Formula, Space group, Case, Theory, Remark, Computed energy gap [eV], lab value
BiSbO4, P-4m2, at 5 GPa, LDA, -, 0.00, -
AlB3N4, Pmm2, at 0.5 GPa, GLLB-SC, -, 4.76, -
Sn3Ge2 (tin germanide), P4/mbm, -, PBE, -, 0.00, -
barium oxide (BaO), P4/nmm, on the lattice of PbO, rev-vdW-DF2, -, 2.05, "unstrained BaO (rocksalt, Fm-3m): band gap 4.0 eV"
L12 TaRh3, -, -, PBE, -, 0.00, -
Na6BiSbO8, P2, -, RPBE, -, 1.40, -
BaAu4P2, R-3m, -, RPBE+D3, -, 0.00, -
GeSiN2O, Cm, -, HSE06@PBE, -, 4.91, -
LaLuAl2O6 (lanthanum lutetium aluminum oxide), I-42m, -2% uniaxial strain along [110], r2SCAN0+D4, -, 6.38, -
Ga3Al2PAs4, R3m, -, r2SCAN, -, 1.15, -
InBP2, R3m, at 4.5 GPa, PBE+D3(BJ), -, 0.00, -
TlGaSSe, P-6m2, -, PBE+D3, doubtful: the gap is so narrow that the bands may be crossed or inverted, 0.10, -